At the LAK level, Na2SnWO6 [R-3] shows a harmonic mean of the directional hole effective masses of 3.537 m_e.
At the DFT (LDA) level, Cs4WTeO6 [P3] (+4.5% shear strain between [1-100] and [11-20]) (remark: doubtful) shows a harmonic mean of the directional hole effective masses of 1.258 m_e.
At the DFT (r2SCAN) level, LuYTa₂O₈ [#5] shows a harmonic mean of the directional hole effective masses of 1.837 m_e, a Voigt–Reuss–Hill shear modulus of 78.50 GPa, an E_Hill of 203.9 GPa, a polycrystalline Poisson's ratio ν (Hill average) of 0.299 and a longitudinal wave speed c_L in a polycrystal of 5.622 km/s.
At the DFT (PBEsol) level, Ga₃AlO₆ [#8] shows a harmonic mean of the directional hole effective masses of 3.902 m_e.
At the r²SCAN+rVV10 level, Pb₃ZrTi₂O₉ [#35] (under +6.75% shear between [010] and [100]) (remark: doubtful) shows a harmonic mean of the directional hole effective masses of 0.563 m_e.
At the GFN1-xTB (tight binding) level, GeSi₂ [#119] (uniaxial strain ε = -1% along [001]) shows a harmonic mean of the directional hole effective masses of 0.257 m_e, a ΔE vs. the undeformed cell of 0.562 meV atom⁻¹ and an axial stress under uniaxial loading (tensile positive) of -0.777 GPa.
According to rSCAN, HgZn₅S₆ [#6] (with the lattice vectors of HgZn₅Se₆) has a harmonic mean of the directional hole effective masses of 0.396 m_e.
At the GLLB-SC level, rhombohedral barium titanium oxide ((0001)-plane biaxial strain: -2.4%) shows a harmonic mean of the directional hole effective masses of 2.108 m_e.
According to DFT (PBEsol), CaSrTi₂O₆ [#99] (remark: doubtful) has a harmonic mean of the directional hole effective masses of 1.445 m_e.
At the DFT (PBEsol) level, GeSi₂O₆ [#21] (uniaxial strain ε = +2% along [001]) (remark: doubtful) shows a harmonic mean of the directional hole effective masses of 2.634 m_e.
At the DFT (r2SCAN) level, Li₈Se₃O [#221] (remark: doubtful) shows a harmonic mean of the directional hole effective masses of 0.897 m_e.
According to DFT (PBE), HfGe2SiO8 [Cmmm] (+1.2% uniaxial strain along [010]) has a harmonic mean of the directional hole effective masses of 1.801 m_e.
According to DFT (PBEsol), Ga₂Al₅As₇ [#5] (C2 atomic arrangement with 48% mixed pairs) has a harmonic mean of the directional hole effective masses of 0.190 m_e.
According to DFT (PBEsol), Sr2ScTaO6 [P4/mmm] (+1.8% shear strain between [110] and [001]) (remark: doubtful) has a harmonic mean of the directional hole effective masses of 1.436 m_e.
According to DFT (PBE), Mg₂SSe [#123] (uniaxial strain ε = +1.5% along [110]) has a harmonic mean of the directional hole effective masses of 0.395 m_e, a ΔE vs. the undeformed cell of 1.551 meV atom⁻¹ and an axial stress under uniaxial loading (tensile positive) of 1.606 GPa.
According to DFT (LDA), tin monocarbide [#186] has a harmonic mean of the directional hole effective masses of 0.201 m_e.
At the DFT (LDA) level, Al₆PAs₃Sb₂ [#8] (remark: doubtful) shows a harmonic mean of the directional hole effective masses of 0.354 m_e.
According to rev-vdW-DF2, MgPb3O4 [I4mm] (+2.25% biaxial strain in the (001) plane) (remark: doubtful) has a harmonic mean of the directional hole effective masses of 2.397 m_e.
At the WC level, vacancy-ordered double perovskite caesium hexachloroplatinate ((001)-plane biaxial strain: -0.75%) (remark: doubtful) shows a harmonic mean of the directional hole effective masses of 3.257 m_e.
According to DFT (PBEsol), Ga2AlPAs2 [P3m1] (+1.5% biaxial strain in the (11-20) plane, other dimensions held) has a harmonic mean of the directional hole effective masses of 0.124 m_e, a ΔE vs. the undeformed cell of 5.476 meV atom⁻¹ and an average in-plane stress (σ_xx + σ_yy)/2 (tensile > 0) of 2.589 GPa.
At the DFT (PBEsol) level, Cu₂YGaS₄ [#82] (remark: doubtful) shows a harmonic mean of the directional hole effective masses of 1.612 m_e.
At the DFT (PBE) level, diindium pentatelluride [#87] shows a harmonic mean of the directional hole effective masses of 0.300 m_e.
At the DFT (PBEsol) level, Hf₂GeSiO₈ [#119] (under +3% shear between [110] and [001]) shows a harmonic mean of the directional hole effective masses of 2.870 m_e, a ΔE vs. the undeformed cell of 3.021 meV atom⁻¹ and a shear component of the stress tensor of 2.869 GPa.
According to DFT (PBEsol), Sc2AlN3 [Immm] has a harmonic mean of the directional hole effective masses of 0.387 m_e.
At the DFT (PBEsol) level, Ge₂O₃ [#14] shows a harmonic mean of the directional hole effective masses of 2.013 m_e.
At the LDA+U level, SrCaHf₂O₆ [#123] (remark: doubtful) shows a harmonic mean of the directional hole effective masses of 1.242 m_e.
At the DFT (r2SCAN) level, SrCaSn₂O₆ [#225] (remark: doubtful) shows a harmonic mean of the directional hole effective masses of 1.030 m_e.
According to DFT (LDA), BaPb₇Zn₄S₁₂ [#6] has a harmonic mean of the directional hole effective masses of 0.357 m_e.
At the DFT (PBE) level, KYTi2O6 [P4/mmm] (on the lattice of KYSn2O6) shows a harmonic mean of the directional hole effective masses of 1.564 m_e.
At the DFT (PBE) level, Ti₂SiGeN₄O₂ [#1] ((001)-plane biaxial strain: +0.5%) (remark: doubtful) shows a harmonic mean of the directional hole effective masses of 1.783 m_e.
According to PBE+D3(BJ), Al₂AsSb [#31] (uniaxial strain ε = -3% along [010]) has a harmonic mean of the directional hole effective masses of 0.318 m_e.
At the DFT (PBEsol) level, Sc3InAl2N6 [C2] (-3% uniaxial strain along [001]) shows a harmonic mean of the directional hole effective masses of 0.512 m_e, a ΔE vs. the undeformed cell of 12.03 meV atom⁻¹ and an axial stress under uniaxial loading (tensile positive) of -12.22 GPa.